Computed values

Q: What does r2SCAN meta-GGA give for an atomically thin sheet of Al3Ga5Te2Se2S4?
A: The energy of mixing from Al4TeSeS2 and Ga4TeSeS2 as such sheets is -3.520 meV/atom.

Q: What does RPBE give for an atomically thin sheet of Al7GaTe2Se2S4 (remark: doubtful: it includes the strain energy of another functional's geometry)?
A: The energy of mixing from Al4TeSeS2 and Ga4TeSeS2 as such sheets is -8.458 meV/atom.

Q: What does MACE-MPA-0 (machine-learned potential) give for an atomically thin sheet of AlGa7Te2Se2S4?
A: The energy of mixing from Al4TeSeS2 and Ga4TeSeS2 as such sheets is 0.421 meV/atom.